When HfZr<sub>2</sub>Se<sub>3</sub>Te<sub>3</sub> [Cm] is calculated with r²SCAN+D3(BJ), the lattice constant a is 14.63 Å, the lattice constant b is 3.864 Å, the lattice constant c is 9.526 Å, the density is 6.356 g/cm³, the mean distance to the nearest neighbour is 2.742 Å and the β of the conventional cell is 107.9 °.
We ran r²SCAN on NiAs-type NbS [P63/mmc] and found that its lattice constant a is 3.297 Å and its lattice constant c is 6.631 Å. In the lab, NbS (P63/mmc) shows a = 3.32, c = 6.46 Å (NiAs type, 298 K).
We ran r²SCAN on Ag2Ga [P-62m] (remark: doubtful: the k-mesh, or the interpolation on it, may be too coarse) and found that its lattice constant a is 7.713 Å and its lattice constant c is 2.928 Å.
We ran r²SCAN on Fe<sub>5</sub>GaP [P4/mmm] and found that its lattice constant a is 3.650 Å and its lattice constant c is 6.461 Å.
We ran PBEsol on Sc<sub>4</sub>TiIr<sub>5</sub> [P4/mmm] and found that its lattice constant a is 3.082 Å and its lattice constant c is 16.77 Å.
When S substituting for N (site 3 of 3) in Ti2Nb2CN3 [P4mm] (1 in 12) is calculated with r²SCAN, the lattice constant a is 3.098 Å, the lattice constant c is 9.005 Å, the mean distance from the doped site to its 6 nearest neighbours is 2.468 Å and the change in volume per atom is 4.901 %.
We ran PBEsol on a Co substitutional on Pd (Co<sub>Pd</sub>) in half-Heusler ErPdSb (1/8 substitution) and found that its lattice constant a is 6.483 Å, its mean distance from the doped site to its 8 nearest neighbours is 2.742 Å and its change in volume per atom is -1.317 %.
We ran r²SCAN on GaAl<sub>6</sub>N<sub>7</sub> [Imm2] and found that its lattice constant a is 3.102 Å, its lattice constant b is 21.72 Å and its lattice constant c is 4.385 Å.